Computed values

| Compound | Method | Remark | Mass density ρm [g/cm^3] | Elastic modulus (E) [GPa] | Mean number of nearest neighbours around a cation | Average bond length [Å] | ΔE_form [eV per atom] |
|---|---|---|---|---|---|---|---|
| amorphous Al0.66Si0.17Ti0.17O1.67 | r2SCAN+rVV10 | a learned potential made the glass | 3.117 | 130 | 4.60 | 1.806 | -3.17 |